DFT results

At the r2SCAN+rVV10 level, tribarium silicate (112) on a magnesium titanate (10-14) substrate shows a work of separation per unit area of 0.53 J m-2 and an interface dipole potential of -1.34 eV.

According to r2SCAN + spin-orbit coupling, Rb2Mn3O4 (C2/c) has a MAE density of 0.036 MJ/m³.

At the PBE0 level, a complex of Si replacing Al and an O vacancy in theta-aluminum oxide (C2/m) shows a (+1/0) charge transition level above the VBM of 5.89 eV and a (0/−1) charge transition level above the VBM of 6.41 eV.

At the DD-RSH-CAM level, vanadium replacing Al in BABF (P-62c) shows a (−1/−2) charge transition level below the CBM of 0.32 eV.

According to r2SCAN + spin-orbit coupling, Rb2FeSe3 (Cmcm) has a MAE density of 0.067 MJ/m³ and an E_MCA of 0.075 meV per magnetic atom.

According to r2SCAN+U, KCr(SO4)2 (P-3) (at 300 K) has a single-grain lattice thermal conductivity κl (a axis, 100 nm grain) of 2.8 W/m·K and a lattice contribution to the thermal conductivity along b within one grain of size 100 nm of 2.8 W/m·K.

At the r2SCAN + spin-orbit coupling level, osmium tetrachloride (Cmmm) shows a MAE density of 1.07 MJ/m³ and an E_MCA of 0.78 meV per magnetic atom.

At the r2SCAN + spin-orbit coupling level, Zr2CrPt (P4/mmm) shows a MAE density of 0.16 MJ/m³ and an E_MCA of 0.071 meV per magnetic atom.

According to r2SCAN with HSE06 band edges, Re replacing Si in α-silicon nitride (6c (0.08, 0.51, 0)) has a (0/−1) charge transition level above the VBM of 3.74 eV, a (0/−1) charge transition level below the CBM of 2.40 eV, a (−1/−3) charge transition level above the VBM of 5.04 eV and a (−1/−3) charge transition level below the CBM of 1.10 eV.

At the r²SCAN level, WCo4Ni15 (P4/mmm) shows an average atomic basin volume of tungsten from Bader analysis of 13.0 Å³, an average atomic basin volume of cobalt from Bader analysis of 10.5 Å³ and an average atomic basin volume of nickel from Bader analysis of 10.8 Å³.

At the r2SCAN with HSE06 band edges level, La replacing Ba in orthorhombic BTO (under the most favorable growth conditions for the defect) (remark: further charges may be stable; By its imaginary polar vibration the perfect crystal would distort at 0 K, and these numbers are for the undistorted form) shows a formation energy with the Fermi level at midgap of -1.42 eV.

According to r²SCAN, Ag2AlBS4 (I-4) has a one-dimensional rms displacement of Ag atoms at 298 K of 0.151 angstrom, a one-dimensional rms displacement of Al atoms at 298 K of 0.093 angstrom, a one-dimensional rms displacement of B atoms at 298 K of 0.092 angstrom and a one-dimensional rms displacement of S atoms at 298 K of 0.100 angstrom.